DFT results

crystal	space group	case	theory	theoretical maximum gap around the Fermi energy [eV]	theoretical energy gap between occupied and unoccupied states [eV]
InGa₃Al₂P₆	No. 25	substitutional Pb on the Al site, on 1 of 4 sublattice sites	r2SCAN+D3(BJ)	0.884	0.000
K₄NaCl₅	No. 12	-	DFT-PBEsol	5.039	5.039